First-principles data

aqueous-phase [Cu(C4H5NO4)(H2O)2], square pyramidal, doublet, ligand bound by 1 amine N and 2 carboxyl O; ligand, in any protonation state: L-aspartate; B3LYP-D4/C-PCM with 12 explicit outer waters; mean copper–amine nitrogen bond length 1.996 Å; mean length of the Cu–O bonds to the ligand's carboxyl donors 2.152 Å; Cu–water bond distance (avg.) 1.998 Å; number of hydrogen bonds donated to outer-sphere water molecules 5; hydrogen-bond number NHB (donor: outer waters, acceptor: solute) 7